First-principles data

DFT-PBEsol gives Al at a substitutional site in diamond-cubic germanium (space group Fd-3m) (at the measured lattice, charge -1, Td symmetry) a mean distance from Al to 4 Ge neighbours (for the defect's Al, 64-site cell, one k-point) of 2.440 Å.
DFT (LDA) gives cation-codoped polar orthorhombic ZrO2 containing Ca (6.25% of cation sites) and W (6.25% of cation sites) (stress-free, one quasi-random Zr28Ca2W2O64 cell, uniform polarization reversal with the polar and spacer layers swapping roles) (remark: the same calculation in r2SCAN+rVV10 missed its lab check; real films switch at far lower fields) an intrinsic coercive field from the path's steepest slope (forward) of 7.6 MV/cm and an intrinsic coercive field from the path's steepest slope (backward) of 9.6 MV/cm.
r²SCAN+rVV10 gives the reaction Br* + H* → HBr (ligand's removal by adsorbed hydrogen; following HBr → Br* + H*) on unpassivated Pt(111) surface (1.07 nm² cell) (remark: its electronic state is in doubt; the saddle covers only part of the step; the saddle may be that of another motion) a H-Br distance at the transition state (a bond that the reaction forms) of 3.75 Å, a H-Pt distance at the transition state (a bond that the reaction breaks) of 1.59 Å, a Br-Pt distance at the transition state (a bond that the reaction breaks, shortest of 3) of 2.57 Å, a Br-Pt distance at the transition state (a bond that the reaction breaks, longest of 3) of 2.59 Å and a lower bound on the transition state's imaginary frequency of 507 cm-1.
DFT-PBEsol predicts that an isolated Bi adatom on the bare TiC(100) surface (unreacted with the surface) (remark: the same calculation in r2SCAN+rVV10 missed its lab check) has a binding energy against the free atom (positive if bound) of 2.65 eV.
DFT-r2SCAN gives an Re atom dissolved interstitially in amorphous MoN (relaxed from the largest voids, mean over sites) (remark: a learned potential made the glass) a Bader charge of Re (at rest) of 1.05 e, a Bader volume of Re (at rest) of 13.7 Å³, a magnetic moment of Re (at rest) of 0 μB and a distance from Re to its nearest atom (at rest) of 1.99 Å.
HSE06+D3(BJ) predicts that a Mo vacancy near the interface of a-HfO2 on single-layer MoS2 (3.1 Å into the monolayer MoS2 from interface 2, at a site bonded to 6 S) (remark: one site in one model; the carrier is trapped on other atoms nearby; not converged with the cell's size; this method missed its lab check) has a transition level above valence band of monolayer MoS2 (+1/-1) of 1.08 eV, a transition level below conduction band of monolayer MoS2 (+1/-1) of 1.04 eV, a transition level above valence band of amorphous HfO2 (+1/-1) of 2.00 eV, a transition level below conduction band of amorphous HfO2 (+1/-1) of 3.55 eV, a transition level above valence band of monolayer MoS2 (-1/-2) of 1.45 eV and a transition level below conduction band of monolayer MoS2 (-1/-2) of 0.67 eV.
r²SCAN+rVV10 predicts that the reaction MoCl5 → MoCl4* + Cl* (dissociative adsorption) on bare Ni(111) (0.83 nm² cell) has a Mo-Cl distance at the transition state (a bond that the reaction breaks) of 3.03 Å and a lower bound on the transition state's imaginary frequency of 74 cm-1.
rev-vdW-DF2 gives chd adsorbed on Ru(0001) precovered with 1.3 PhEt per nm² (1.59 nm² cell, PhEt: ethylbenzene, chd: 1,3-cyclohexadiene) (remark: this method missed its lab check on clean surfaces; the clean surface's cell may differ in width) a change in adsorption energy from the clean surface (positive if weaker) of 0.45 eV.
DFT-PBEsol predicts that a lone boron adatom on a hexagonal BN monolayer (remark: the same calculation in r2SCAN+rVV10 missed its lab check on barriers) has a hopping diffusion barrier in the easiest direction of 0.295 eV.
DFT-r2SCAN gives an interstitial Na atom in c-diindium trioxide (charge +1) a distance from Na to O (the 3 nearest O) of 2.26 Å, a stretching force constant between Na and O (the 3 nearest O) of 2.2 eV/Å², a distance from Na to O (the 4th to 6th nearest O) of 2.31 Å, a stretching force constant between Na and O (the 4th to 6th nearest O) of 1.4 eV/Å², a distance from Na to In (the 4 nearest In) of 2.58 Å and a stretching force constant between Na and In (the 4 nearest In) of 4.6 eV/Å².
DFT-r2SCAN predicts that Re migration by the vacancy mechanism in Ni2Al3 (space group P-3m1) (on Ni's site, paired with a vacancy of Ni) (remark: not checked against measurements) has a solute-vacancy binding energy (positive if they attract) of 0.40 eV.
rev-vdW-DF2//r²SCAN+rVV10 predicts that the reaction O-Sn(OMe)3* + H2O → O-Sn(OH)(OMe)2* + MeOH (co-reactant's ligand exchange; following O-H* + Sn(OMe)4 → O-Sn(OMe)3* + MeOH; the grafted Sn is bonded to one O and one OH of the surface) on α-cristobalite SiO2(101) with a single-silanol density of 4.9 nm⁻² (1.63 nm² cell) (remark: r2SCAN+rVV10 missed its lab check on barriers) has an activation barrier (from the adsorbed state) of 0.38 eV, a transition-state energy (relative to the separated reactants) of -0.51 eV, a reverse barrier (from the adsorbed products) of 0.30 eV and an overall barrier (largest rise from any state to a later one, desorption included) of 0.98 eV.
ωB97M-V/SMD//B3LYP-D4 gives the aqueous cleavage of the Si-Ge bond of SiH2(GeH3)-GeH3 (a cluster model of SiGe) by NH2O⁻ (3 further explicit waters, etchant at 1 mol/L, associative path) (remark: this method missed its lab check; the change with temperature is unreliable; ωB97M-V's barriers for Ge and SiGe are far above those from measured etch rates) a Gibbs energy barrier at 80 °C (largest rise from the reactants or any minimum reached first) of 42.6 kJ/mol and a log10 of the Eyring rate per bond in s⁻¹ (80 °C, 1 mol/L of etchant) of 6.6.
PBEsol ΔSCF on r²SCAN+rVV10 geometries predicts that a P atom (bonded to 3 H, and to Hf of the surface) of intact adsorbed PH3 on fluorinated monoclinic HfO2(-111), with 18.3 F per nm² (coverage 0.76 per nm²) (remark: not checked against measurements; the surface is metastable, as it has a lower form; a bond of the surface opens) has a core-level P 2p3/2 binding-energy shift (relative to P bonded to 3 H in gaseous PH3) of 0.35 eV.
r²SCAN+rVV10//rev-vdW-DF2 predicts that adsorbed Mo(C6H6) on Mo(321) with preadsorbed O at 16.2 atoms/nm² (1.11 nm² cell) (remark: the same calculation in rev-vdW-DF2 missed its lab check on clean surfaces; an adsorbed state may be short-lived; an adsorbate's ring lies on the surface, and has nearly left its metal; it binds differently on the clean surface) has a change in adsorption energy from the clean surface (positive if weaker) of 0.67 eV.
PBE0-D3(BJ)/SMD//B3LYP-D4 gives the NH3-facilitated reaction of water with SiF3-SiH3 (a silicon cluster model) that breaks the Si–Si bond in aqueous solution (3 further explicit waters, etchant at 1 mol/L, associative path) (remark: this method missed its lab check) a Gibbs energy of the reactant complex relative to the separated reactants (25 °C) of 31.7 kJ/mol, a Gibbs energy of the first transition state relative to the separated reactants (Si-O forms and 2 H transfers, 25 °C) of 31.1 kJ/mol, a Gibbs energy of the first intermediate relative to the separated reactants (adduct, 25 °C) of -28.7 kJ/mol, a Gibbs energy of the second transition state relative to the separated reactants (Si-Si breaks, 25 °C) of 44.2 kJ/mol, a Gibbs energy of the second intermediate relative to the separated reactants (with the bond broken and a new group on the center, 25 °C) of 27.6 kJ/mol and a Gibbs energy of the third transition state relative to the separated reactants (2 H transfers, 25 °C) of 26.9 kJ/mol.
RPBE//r²SCAN+rVV10 predicts that initially bare Rh(111), after adsorbing 5.4 S per nm² (0.75 nm² cell) (remark: r2SCAN+rVV10 missed its lab check on level shifts; r2SCAN+rVV10's magnetism here may be an artefact) has a work function of 5.05 eV and a change in work function from the unmodified surface of 0.06 eV.
BEEF-vdW on rev-vdW-DF2 geometries gives an ordered monolayer of the carboxylic acid C12H25NO2 (R-COOH → RCOO* + ½ H2, R = 11-aminoundecyl) on clean Co(0001) single-crystal surface (5.44 molecules per nm², 2 per cell) (remark: not checked against measurements) a reaction energy per molecule (from the uncoated surface and the gas, negative if favourable) of -1.37 eV and a work function of the uncoated surface of 5.14 eV.
r²SCAN+rVV10 gives a gain peak (mostly the antisymmetric C-H stretch of CH3 bonded to C) in the infrared difference spectrum (after less before, reacting groups only, field normal to the surface, 20 cm-1 line width) of the step O-SiMe3* + ZnEt2 → O-ZnEt* + SiMe3Et (earlier: SiMe3(NMe2) binds at O-H and loses NMe2 as HNMe2) on hydroxylated (0001) surface of α-Al2O3 at a bridging OH coverage of 15.3 nm⁻² (1.4 nm² cell) (remark: such values missed their lab check in r2SCAN+rVV10; the product may have lower forms) a harmonic wavenumber of 3034 cm-1.
r²SCAN ΔSCF on r²SCAN+rVV10 geometries gives a C atom (in C3H9Si; bonded to 3 H and Si; C-Si 1.86 Å; one of 2 alike) of reacted SiMe3Cl (split into C3H9Si (on N) and Cl (on Si)) on β-Si3N4 (10-10) surface without adsorbates (coverage 0.76 per nm²) (remark: its lab check passed, but had no case like this; other products may be lower) a core-level C 1s binding energy (from the vacuum level of the adsorbate-free surface, calibrated to one measured line) of 288.93 eV.
r²SCAN+rVV10 gives the etch reaction AlF3(s) + 3 Hacnac(g) → Al(acnac)3(g) + 3 HF(g) (acnac = 4-iminopent-2-en-2-olate) of bulk AlF3 (space group R-3c) an overall reaction energy per atom removed of 3.00 eV.
DFT-r2SCAN gives the 90 O atoms in amorphous In-Ga-Zn oxide (In:Ga:Zn = 1:1:2) (defect-free, quenched sample 8) (remark: not checked against measurements; a learned potential made the glass) a mean initial-state O 1s binding-energy shift (of the 10 bonded to 2 Ga and 1 Zn, relative to the mean of all) of 0.08 eV, a mean initial-state O 1s binding-energy shift (of the 5 bonded to 1 Ga and 2 Zn, relative to the mean of all) of -0.33 eV, a mean initial-state O 1s binding-energy shift (of the 7 bonded to 1 Ga and 3 Zn, relative to the mean of all) of 0.30 eV, a mean initial-state O 1s binding-energy shift (of the 7 bonded to 2 In and 1 Ga, relative to the mean of all) of -0.05 eV, a mean initial-state O 1s binding-energy shift (of the 3 bonded to 2 In, 1 Ga and 1 Zn, relative to the mean of all) of 0.16 eV and a mean initial-state O 1s binding-energy shift (of the 4 bonded to 2 In and 1 Zn, relative to the mean of all) of -0.47 eV.
rev-vdW-DF2 gives the reaction Ru(chd)(CO)2* → Ru(chd)(CO)* + CO* on Al/Ru-terminated RuAl(110) (chd: 1,3-cyclohexadiene) (remark: this method missed its lab check; no saddle was found on the path) an energy of the proposed path's top above the adsorbed reactant of 0.16 eV.
HISS gives a near-interfacial (V_O + NH) defect in a-SiO2/a-InGaZnO4 heterostructure model 2 (1.3 Å into the amorphous InGaZnO4 from interface 2) (remark: one site in one model; a lower structure may be missing; the passivant doesn't stay bonded at the defect; includes a wider rearrangement of the stack; an unsure charge correction; not checked against measurements) a binding energy (positive if bound) relative to a free NH radical (Fermi level at the VBM of amorphous InGaZnO4) of 12.88 eV and a binding energy (positive if bound) relative to a free NH radical (Fermi level at mid-gap of amorphous InGaZnO4) of 5.78 eV.
HISS gives a pair made of an interstitial H atom and a substitutional Li impurity at the Ga site in monoclinic gallium sesquioxide (on the Ga site with 4 O neighbours at a mean 1.84 Å, net spin 1 μB at charge 0 and 0 μB at charge -1) a mass-weighted displacement ΔQ between the charge states (0/-1) of 2.43 amu^½ Å and a largest displacement of an atom between the charge states (0/-1) of 0.18 Å.
RPBE+D4 gives interstitial B at the coincidence interface of B20 CoSi(001) with two sheets of graphene (one solute atom per 0.77 nm², matched at 4:15 surface cells, rotated by 15°, graphene strained by 0.8% and -3%) (remark: not checked against measurements; an idealized interface, with no sites tried inside the graphene; the interface was relaxed in a higher electronic state) a segregation energy from an interstitial site in bulk CoSi (negative if bound) (most stable site) of -1.54 eV.
r²SCAN on PBEsol geometries predicts that randomly distributed substitutional Zn on Al sites in cubic NiAl (nickel monoaluminide) (space group Pm-3m) (6.1 per 100 lattice sites, or 12% of the Al sites) has a density of states at the Fermi level of 0.43 states/(eV atom).
HISS predicts that a near-interfacial V_Si center in a HfO2-on-Si(001) stack (3.1 Å into the Si from interface 1, the upper (001) face of Si against HfO2) (remark: one site in one model; shallow levels aren't counted; includes a wider rearrangement of the stack; the carrier is trapped on other atoms nearby; its rebonding leaves an atom further out short of a bond) has a stable charge with the Fermi level at the VBM of Si of 2 e and a stable charge with the Fermi level at the CBM of Si of -2 e.
LAK on r²SCAN geometries gives AlSb (F-43m) with C on 6.25% of the Sb sites (1.1×10²¹ cm⁻³) (periodic array of neutral dopants, at the undoped r2SCAN+rVV10 lattice, no spin-orbit coupling) (remark: the same calculation in HSE06 missed its lab check) a theoretical change in the band gap on doping (between the host-like band edges) of -0.093 eV.
r²SCAN with half a core hole gives an O atom (of a hydroxyl; neighbours Ga at 1.89 Å (which has 4 O), In at 2.22 Å (6 O); H at 0.966 Å; 0.97 Å from the defect) at interstitial H (charge +1; as a hydroxyl; nearest metals Ga at 2.5 Å, In at 2.7 Å, In at 3.0 Å, In at 3.3 Å and Zn at 3.5 Å) in amorphous multicomponent oxide with In, Ga and Zn cations in a mole ratio of 2:1:1 (1 eV broadening, energy scale calibrated to ZnO's measured peak) (remark: such values missed their lab check; a learned potential made the glass) an onset of the O K-edge absorption (where the cross-section reaches 0.25 Mb) of 534.32 eV, a centroid of the O K-edge absorption (over 528 to 548 eV) of 540.15 eV, a peak energy of the O K-edge absorption (1st of 2 peaks) of 536.4 eV and a peak energy of the O K-edge absorption (2nd of 2 peaks) of 540.8 eV.
DFT-PBEsol gives interstitial N at the coincidence interface of C54 TiSi2(001) with N-terminated wurtzite AlN(000-1) (one solute atom per 0.79 nm², matched at 4:9 surface cells, rotated by 0.1°, AlN strained by 2.5% and 1.9%, with a the shortest axis and c the longest) (remark: not checked against measurements; an idealized interface, with no sites tried inside the AlN) a segregation energy from an interstitial site in bulk TiSi2 (negative if bound) (most stable site) of -2.11 eV.
r²SCAN+rVV10 gives SiMe3(NMe2) adsorbed on GaN(10-10), with one F on each top Ga and one H on each top N (coverage 1.01 per nm², intact) a shortest nonbonded distance from adsorbate H to surface Ga of 3.08 Å.